DFT results

When the (10-10) surface of Mg3Y3AuCu2 (space group P-62m) (6.4 Å film) is calculated with hybrid DFT (HSE06) (remark: doubtful: it includes the strain energy of another functional's geometry), the surface energy is 1.22 J/m2.
We ran DFT (PBEsol) on a (010)-oriented surface of CaMg$_{5}$Sn$_{6}$ (space group C2/m, monoclinic) (7.2 Å thick) and found that its surface energy is 0.63 J/m2.
When a (11$\bar{2}$0)-oriented surface of Mg$_{2}$CdZn$_{2}$Se$_{5}$ (space group R3m, rhombohedral) (4.1 Å thick) is calculated with DFT (PBEsol), the electron affinity is 3.48 eV.
When a Na dopant on a Rb site in Rb$_{2}$MnSe$_{2}$ (space group Ibam, orthorhombic) (1 in every 12 substituted) is calculated with r²SCAN+rVV10 (remark: not the ground state), the computed widest gap near the Fermi level is 1.731 eV and the computed gap between filled and empty levels is 1.731 eV.
When a Co dopant on a Ru site in La$_{4}$RuZn$_{2}$ (space group C2/m, monoclinic) (1 in every 4 substituted) is calculated with BEEF-vdW, the density of states within about 0.4 eV of the Fermi level is 0.980 states/eV per atom.
When the neutral Hf vacancy (site 4 of 5) in Hf$_{5}$ZrN$_{4}$O$_{6}$ (space group Cm, monoclinic) (32-atom supercell, elemental reference states) is calculated with DFT (r2SCAN) (remark: doubtful), the formation energy is 14.00 eV.
We ran hybrid DFT (HSE06) on a Ni dopant on a Co site in a sheet of AuCoF$_{6}$ (1 in every 4 substituted) and found that its ionization potential is 10.33 eV.
We ran DFT (PBEsol) on a Sb dopant on a Sn site in Zn$_{2}$SnSe$_{4}$ (space group I$\bar{4}$2m, tetragonal) (1 in every 5 substituted) and found that its net spin moment of the cell is 0.926 μB and its largest spin moment on one atom is 0.111 μB.